Simulation summary

an isolated pair of neutral Mn and Re atoms, lowest electronic state found, relative to the separate atoms by scalar-relativistic MP2 (remark: not checked against measurements) => E_int at R = 0.3 Å 10310.7 eV, E_int at R = 0.35 Å 6849.1 eV
an isolated pair of neutral Ne and Na atoms, lowest electronic state found, relative to the separate atoms by scalar-relativistic r²SCAN (remark: not checked against measurements) => E_int at R = 0.8 Å 83.24 eV, E_int at R = 0.9 Å 56.22 eV, E_int at R = 1 Å 35.07 eV, E_int at R = 1.1 Å 21.50 eV, E_int at R = 1.2 Å 13.17 eV, E_int at R = 1.3 Å 8.098 eV
isolated system of one neutral lithium atom and one neutral nickel atom, lowest state found, E(AB) − E(A) − E(B) by scalar-relativistic LDA (remark: not checked against measurements) => E_int at R = 0.07 Å 10357.2 eV, E_int at R = 0.1 Å 6075.9 eV, E_int at R = 0.125 Å 4251.1 eV, E_int at R = 0.15 Å 3114.3 eV, E_int at R = 0.2 Å 1800.6 eV, E_int at R = 0.25 Å 1105.5 eV
isolated system of one neutral manganese atom and one neutral iodine atom, lowest state found, E(AB) − E(A) − E(B) by scalar-relativistic r²SCAN (remark: not checked against measurements) => E_int at R = 0.3 Å 8315.4 eV, E_int at R = 0.35 Å 5623.6 eV, E_int at R = 0.4 Å 3949.9 eV, E_int at R = 0.45 Å 2853.0 eV, E_int at R = 0.5 Å 2064.4 eV, E_int at R = 0.6 Å 1111.2 eV
isolated system of one neutral cadmium atom and one neutral xenon atom, lowest state found, E(AB) − E(A) − E(B) by scalar-relativistic LDA (remark: not checked against measurements) => E_int at R = 2.4 Å 1.788 eV, E_int at R = 2.6 Å 0.906 eV, E_int at R = 2.8 Å 0.428 eV, E_int at R = 3 Å 0.171 eV, E_int at R = 3.25 Å 0.015 eV, E_int at R = 3.5 Å -0.046 eV
an isolated pair of neutral Sc and In atoms, lowest electronic state found, relative to the separate atoms by scalar-relativistic Hartree-Fock (remark: not checked against measurements) => E_int at R = 2.2 Å 2.216 eV, E_int at R = 2.4 Å 0.955 eV, E_int at R = 2.6 Å 0.316 eV
isolated system of one neutral lithium atom and one neutral tellurium atom, lowest state found, E(AB) − E(A) − E(B) by scalar-relativistic r²SCAN (remark: not checked against measurements) => E_int at R = 0.35 Å 911.7 eV, E_int at R = 0.4 Å 654.6 eV, E_int at R = 0.45 Å 487.1 eV, E_int at R = 0.5 Å 372.0 eV, E_int at R = 0.6 Å 224.3 eV, E_int at R = 0.7 Å 137.0 eV
isolated system of one neutral aluminum atom and one neutral scandium atom, lowest state found, E(AB) − E(A) − E(B) by scalar-relativistic CCSD(T) (remark: not checked against measurements) => E_int at R = 1.6 Å 6.988 eV, E_int at R = 1.8 Å 3.556 eV, E_int at R = 2 Å 1.557 eV, E_int at R = 2.2 Å 0.293 eV, E_int at R = 2.4 Å -0.523 eV
isolated system of one neutral oxygen atom and one neutral tungsten atom, lowest state found, E(AB) − E(A) − E(B) by scalar-relativistic ωB97M-V (remark: not checked against measurements; lacks spin-orbit coupling, which matters here) => E_int at R = 1.4 Å -3.924 eV, E_int at R = 1.5 Å -6.209 eV
an isolated pair of neutral F and Cd atoms, lowest electronic state found, relative to the separate atoms by scalar-relativistic r²SCAN (remark: not checked against measurements) => E_int at R = 0.2 Å 8069.9 eV, E_int at R = 0.25 Å 4974.5 eV, E_int at R = 0.3 Å 3250.9 eV, E_int at R = 0.35 Å 2243.8 eV, E_int at R = 0.4 Å 1614.1 eV, E_int at R = 0.45 Å 1180.0 eV
isolated system of one neutral tellurium atom and one neutral rhenium atom, lowest state found, E(AB) − E(A) − E(B) by scalar-relativistic PBE0 (remark: not checked against measurements) => E_int at R = 0.4 Å 8431.3 eV, E_int at R = 0.45 Å 5839.5 eV, E_int at R = 0.5 Å 4179.9 eV, E_int at R = 0.6 Å 2298.9 eV, E_int at R = 0.7 Å 1318.9 eV, E_int at R = 0.8 Å 780.4 eV
isolated system of one neutral carbon atom and one neutral gold atom, lowest state found, E(AB) − E(A) − E(B) by scalar-relativistic Hartree-Fock (remark: not checked against measurements) => E_int at R = 0.2 Å 7468.5 eV, E_int at R = 0.25 Å 4610.0 eV, E_int at R = 0.3 Å 3022.2 eV, E_int at R = 0.35 Å 2039.9 eV, E_int at R = 0.4 Å 1418.7 eV, E_int at R = 0.45 Å 1017.5 eV
isolated system of one neutral calcium atom and one neutral chromium atom, lowest state found, E(AB) − E(A) − E(B) by scalar-relativistic ωB97M-V (remark: not checked against measurements) => E_int at R = 0.5 Å 938.5 eV, E_int at R = 0.6 Å 537.7 eV, E_int at R = 0.7 Å 296.4 eV, E_int at R = 0.8 Å 172.6 eV, E_int at R = 0.9 Å 110.4 eV, E_int at R = 1 Å 71.07 eV
isolated system of one neutral krypton atom and one neutral tin atom, lowest state found, E(AB) − E(A) − E(B) by scalar-relativistic ωB97M-V (remark: not checked against measurements) => E_int at R = 0.7 Å 910.1 eV, E_int at R = 0.8 Å 556.3 eV, E_int at R = 0.9 Å 343.7 eV, E_int at R = 1 Å 219.5 eV, E_int at R = 1.1 Å 145.2 eV, E_int at R = 1.2 Å 98.63 eV
isolated system of one neutral boron atom and one neutral krypton atom, lowest state found, E(AB) − E(A) − E(B) by scalar-relativistic ωB97M-V (remark: not checked against measurements) => E_int at R = 1.5 Å 5.868 eV, E_int at R = 1.6 Å 4.145 eV, E_int at R = 1.8 Å 2.201 eV, E_int at R = 2 Å 1.218 eV, E_int at R = 2.2 Å 0.669 eV, E_int at R = 2.4 Å 0.350 eV
isolated system of one neutral zirconium atom and one neutral cadmium atom, lowest state found, E(AB) − E(A) − E(B) by scalar-relativistic MP2 (remark: not checked against measurements) => E_int at R = 2.8 Å -0.044 eV
isolated system of one neutral niobium atom and one neutral cadmium atom, lowest state found, E(AB) − E(A) − E(B) by scalar-relativistic r²SCAN (remark: not checked against measurements) => E_int at R = 2.2 Å 1.319 eV, E_int at R = 2.4 Å 0.197 eV, E_int at R = 2.6 Å -0.282 eV, E_int at R = 2.8 Å -0.457 eV
isolated system of one neutral argon atom and one neutral osmium atom, lowest state found, E(AB) − E(A) − E(B) by scalar-relativistic ωB97M-V (remark: not checked against measurements; lacks spin-orbit coupling, which matters here) => E_int at R = 1 Å 141.2 eV, E_int at R = 1.1 Å 89.96 eV, E_int at R = 1.2 Å 58.49 eV, E_int at R = 1.3 Å 38.56 eV, E_int at R = 1.4 Å 25.66 eV, E_int at R = 1.5 Å 17.24 eV
isolated system of one neutral selenium atom and one neutral tellurium atom, lowest state found, E(AB) − E(A) − E(B) by scalar-relativistic ωB97M-V (remark: not checked against measurements) => E_int at R = 2.2 Å -2.761 eV
an isolated pair of neutral Na and Y atoms, lowest electronic state found, relative to the separate atoms by scalar-relativistic MP2 (remark: not checked against measurements) => E_int at R = 1.3 Å 29.10 eV, E_int at R = 1.4 Å 20.61 eV, E_int at R = 1.5 Å 14.63 eV, E_int at R = 1.6 Å 10.46 eV, E_int at R = 1.8 Å 5.620 eV, E_int at R = 2 Å 3.272 eV
isolated system of one neutral calcium atom and one neutral barium atom, lowest state found, E(AB) − E(A) − E(B) by scalar-relativistic LDA (remark: not checked against measurements) => E_int at R = 2.2 Å 2.848 eV, E_int at R = 2.4 Å 1.498 eV, E_int at R = 2.6 Å 0.825 eV, E_int at R = 2.8 Å 0.459 eV, E_int at R = 3 Å 0.279 eV, E_int at R = 3.25 Å 0.150 eV
isolated system of one neutral copper atom and one neutral bismuth atom, lowest state found, E(AB) − E(A) − E(B) by scalar-relativistic ωB97M-V (remark: not checked against measurements) => E_int at R = 0.8 Å 520.4 eV, E_int at R = 0.9 Å 322.5 eV, E_int at R = 1 Å 202.4 eV
isolated system of one neutral iron atom and one neutral copper atom, lowest state found, E(AB) − E(A) − E(B) by scalar-relativistic CCSD(T) (remark: not checked against measurements; less sure, as one determinant describes the pair poorly) => E_int at R = 1 Å 77.90 eV
isolated system of one neutral oxygen atom and one neutral tantalum atom, lowest state found, E(AB) − E(A) − E(B) by scalar-relativistic CCSD(T) (remark: not checked against measurements; lacks spin-orbit coupling, which matters here) => E_int at R = 0.8 Å 142.5 eV, E_int at R = 0.9 Å 79.29 eV, E_int at R = 1 Å 43.42 eV, E_int at R = 1.1 Å 21.97 eV, E_int at R = 1.2 Å 8.734 eV, E_int at R = 1.3 Å 0.649 eV